First-principles data

BaMg2PAs (space group P4mm) was studied in PET-OMAD-S (machine-learned potential), where its cell volume per atom equals 29 Å³ per atom.
Within PET-OMat-S (machine-learned potential), ZrTiGe2 (space group Pmmn) (at 9 GPa) is found to have a cell volume per atom of 17 Å³ per atom.